Computed values

Q: What does RPBE give for the (10-14) surface of AgSnSe2 (R-3m)?
A: The surface formation energy is 0.1 J/m².

Task: estimate the r2SCAN meta-GGA result for trigonal Ge₃Ti₄V(0001) (P-31m).
Answer: surface formation energy 1.8 J/m²

Task: estimate the r2SCAN meta-GGA result for benitoite-type BaO₉Si₃Ti(11-20).
Answer: surface formation energy 1.5 J/m²

Task: estimate the r2SCAN meta-GGA result for the (11-20) surface of Nb3W5 (R-3m).
Answer: surface formation energy 3.0 J/m²